When ZnIr2Te4 (Fd-3m) is calculated with DFT-r2SCAN, the ε∞ is 14.84.

We ran DFT-r2SCAN on silver perrhenate (I4_1/a) and found that its ε∞ is 4.28, its lowest optical phonon frequency is 65 cm⁻¹, its highest phonon frequency at Γ with the non-analytical term correction is 958 cm⁻¹ and its Ag vibrational wavenumber (in phase with its own images) is 78 cm⁻¹.

We ran DFT-r2SCAN on IrGeP (Pmn2_1) and found that its ε∞ is 19.59.

We ran DFT-r2SCAN on scheelite-type yttrium orthovanadate (I4_1/a) and found that its ε∞ is 4.62.

When RbAlO2 (Fd-3m) is calculated with DFT-r2SCAN, the ε∞ is 2.66, the frequency of the softest optical mode at the Brillouin-zone center is -132 cm⁻¹ and the highest phonon frequency at Γ with the non-analytical term correction is 995 cm⁻¹.

When Cs2LiAlF6 (P-3m1) is calculated with DFT-r2SCAN, the ε∞ is 2.15.

We ran DFT-r2SCAN on PdSeS (P2_12_12_1) and found that its ε∞ is 13.32.

When ThMg2C2 (P-3m1) is calculated with HSE06+D3, the ε∞ is 11.86, the frequency of the softest optical mode at the Brillouin-zone center is 154 cm⁻¹ and the highest phonon frequency at Γ with the non-analytical term correction is 579 cm⁻¹.

When Pb2(BO3)F (P1) is calculated with DFT-r2SCAN, the ε∞ is 4.10, the frequency of the softest optical mode at the Brillouin-zone center is 30 cm⁻¹ and the highest phonon frequency at Γ with the non-analytical term correction is 1317 cm⁻¹.

We ran DFT-r2SCAN on CsLu2F7 (Cmmm) and found that its ε∞ is 2.25, its frequency of the softest optical mode at the Brillouin-zone center is 52 cm⁻¹ and its highest phonon frequency at Γ with the non-analytical term correction is 517 cm⁻¹.

We ran DFT-r2SCAN on Sr3As11P3 (P2_1) and found that its ε∞ is 9.99.

We ran DFT-HSE06 on Li2Be(CN2)2 (P4_2/mcm) and found that its ε∞ is 2.59, its frequency of the softest optical mode at the Brillouin-zone center is 64 cm⁻¹ and its highest phonon frequency at Γ with the non-analytical term correction is 2308 cm⁻¹.